r²SCAN predicts that an O vacancy near the interface of orthorhombic Hf0.5Zr0.5O2(100) on amorphous Al2O3 (2.3 Å into the amorphous Al2O3 from interface 1, at a site bonded to 3 Al) (remark: one site in one model; a lower structure may be missing; the same calculation in HSE06 missed its lab check) has an ε(+2/0) − E_VBM (orthorhombic Hf0.5Zr0.5O2) of 3.29 eV.
rev-vdW-DF2 predicts that the reaction Ni(Cp)* → Ni(cyclo[CCHCHCHCH])* + H* on Al-terminated Ni2Al3(10-11) (remark: this method missed its lab check) has an activation energy (Ea) relative to the adsorbed reactant state of 1.57 eV.
r²SCAN predicts that an In atom (bonded to 5 O; 3.84 Å from the defect) at interstitial H (charge -1; as a hydroxyl; nearest metals Zn at 2.7 Å, Ga at 2.7 Å, Ga at 2.9 Å, In at 2.9 Å and Ga at 3.2 Å) in amorphous oxide with a metal composition of In:Ga:Zn = 1:3:2 (remark: such values missed their lab check, which had only other elements; a learned potential made the glass; metals trap two of the electrons, and in HSE06 such forms are almost never as stable as charge +1) has a C_Q (e²qQ/h) of ¹¹⁵In of 234 MHz and a quadrupolar asymmetry of 0.82.
r2SCAN+rVV10 predicts that P42/nmc-phase Hf0.5Zr0.5O2 whose cation sites are 18.8% Ho and whose O sites are 4.69% vacant, the vacancies compensating the dopant (zero external stress, random alloy modelled by one Hf13Zr13Ho6O61 SQS) (remark: the tetragonal cell is distorted, and is tetragonal only on average; nearer to cubic than to tetragonal) has a mass density ρ of 8.403 g/cc and an effective polar phonon frequency ω_eff of 255 1/cm.
r2SCAN+rVV10 predicts that the reaction P=O + HCl → P(Cl)-OH of one molecule with one P=O bond in borophosphosilicate glass (Si28B6P4O75, B:P:Si = 3:2:14) (at one representative 1.45 Å bond, attacked P with P–O bond lengths of 1.45, 1.56, 1.56 and 1.58 Å, double-bonded O bound to 1 P) (remark: not checked against measurements; the glass is a bond-switching model; includes a lasting rearrangement of the glass) has an initial-state energy (molecule next to the bond) referenced to the free gas and the bare glass of -0.45 eV.
DD-PBE0 on HSE06 geometries gives Y on La's site next to interstitial H in hexagonal La2O3 (P-3m1) (charge 0, spin 1/2, about Cs symmetry, nucleus: O with 4 La at 2.35 to 2.43 Å and 1 H at 2.48 Å, 2.48 Å from the atom with the most spin) (remark: this charge is never the stable one) an isotropic ¹⁷O hyperfine constant A_iso of -10.6 MHz, an axial component of the ¹⁷O hyperfine tensor, (A∥ − A_iso)/2 of -9.27 MHz, a CQ(¹⁷O) of -0.37 MHz and a net unpaired spin inside the atomic Voronoi polyhedron of 0.051 electrons.
HSE predicts that As on N's site next to Mn on Ga's site in wurtzite GaN (P63mc) (charge -1, spin 5/2, about C3v symmetry, nucleus: Ga with 4 N at 1.90 to 1.96 Å, 3.23 Å from the atom with the most spin, mean of 6 alike) has a ⁶⁹Ga quadrupolar coupling constant CQ of -15.8 MHz, a η_EFG of 0.37, a net unpaired spin inside the atomic Voronoi polyhedron of 0.009 electrons, an atomic s spin population ρs (PAW sphere) of 0.003 electrons, a p-orbital spin population in the atom's PAW sphere of 0.003 electrons and an atomic d spin population ρd (PAW sphere) of 0.002 electrons.
r2SCAN with HSE06 band edges gives an Ir dopant on an In site (IrIn) in tetragonal ordered In0.5Al0.5P (P-4m2) (remark: a charge may not be stable) a max. stable charge state q of 2 e and a q_min (lowest stable charge state) of -2 e.
r2SCAN with semicore states gives a Ga atom (bonded to 4 O at 1.81 to 1.88 Å) in Ga2O3 in the amorphous state (melt-quench model no. 7, without defects) (remark: such values missed their lab check; a learned potential made the glass) a ⁷¹Ga NMR quadrupolar coupling parameter C_Q of -22.7 MHz.
r²SCAN gives the C-Cl pair (interstitial C and Cl on Mo's site) in Mo (Im-3m) (108-site supercell, 2.39 Å apart, sharing no host neighbours, C beside 5 Mo) a change in total relaxation volume on association of the two defects of -2.0 Å³, a greatest distance moved by a host atom of 0.29 angstrom, a q_Bader(C) of -1.30 e, a minimum C-Mo distance of 2.03 angstrom, a q_Bader(Cl) of -0.78 e and a minimum Cl-Mo distance of 2.36 angstrom.
r²SCAN predicts that an Y dopant on a Ti site (YTi) in hexagonal B2 Ti1 (P6/mmm) has a q_Bader(Y) of 1.50 e, a local magnetic moment on Y of 0 μ_B, a relaxation volume ΔV_rel of 10.0 Å³, a minimum Y-B distance of 2.45 angstrom and a minimum Y-Ti distance of 3.04 angstrom.
r²SCAN gives an O atom (bonded to 2 In, 1 Ga and 1 Zn; 3.11 Å from the defect) at an O vacancy holding two H (charge 0; as two H on metals; the missing O was bonded to 3 In and 1 Ga; nearest metals Ga at 1.8 Å, In at 2.3 Å, In at 2.4 Å, In at 2.5 Å and In at 3.6 Å) in amorphous oxide with a metal composition of In:Ga:Zn = 10:1:1 (remark: not checked against measurements; a learned potential made the glass; includes a lasting rearrangement of the glass; with the core hole its sign may differ) a ΔEB(O 1s, initial state) with respect to the pristine-film O average of 0.59 eV and a change in the atom's initial-state O 1s binding energy on introducing the defect of -0.39 eV.